With PBEsol+DMFT, we obtain for TaCo$_2$In (Fm-3m, No. 225) a calculated bandgap energy of 0.00 eV.
Calculations on the (11-20) surface of Ti2VC (P63/mmc) (4.4 Å film) with HSE06 hybrid DFT yield a calculated bandgap energy of 0.00 eV.
With DFT (PBEsol), we obtain for Sr$_4$Ca$_2$SSe$_3$Te$_2$ (C2/m, No. 12) a calculated bandgap energy of 1.61 eV.
Calculations on the (10-10) facet of Zn$_3$SeTe$_2$ (P6$_3$mc, No. 186) (7.2 Å film) with HSE12 yield a calculated bandgap energy of 2.71 eV.
With DD-r²SCANH, we obtain for Rb$_2$TiBrCl$_5$ (I4mm, No. 107) a calculated bandgap energy of 4.63 eV.
With r2SCAN meta-GGA, we obtain for Ta$_2$VW$_3$ (P4/mmm, No. 123) a calculated bandgap energy of 0.00 eV.
Calculations on the (100) facet of FeCo$_5$Zn$_2$ (I4/mmm, No. 139) (7.9 Å film) with HSE06 hybrid DFT yield a calculated bandgap energy of 0.00 eV.
Calculations on Rb2GeClI2Br (Immm) with HSE06 hybrid DFT yield a calculated bandgap energy of 1.85 eV.
With HSE12s+SOC, we obtain for Hf$_4$Bi$_5$Sb$_3$ (Fmm2, No. 42) a calculated bandgap energy of 0.00 eV.
Calculations on BaSrAgCuO$_4$ (Pmmm, No. 47) with WC yield a calculated bandgap energy of 0.00 eV.
Calculations on the (100) facet of NaBGeO$_4$ (I-4, No. 82) (4.8 Å film) with HSEsol+SOC yield a calculated bandgap energy of 5.98 eV.
With HSE06+D3, we obtain for a sheet of CaI2 (R-3m) (1 layer) a calculated bandgap energy of 5.07 eV. Measurements on bulk CaI2 (P-3m1) find a band gap of 6.0 eV.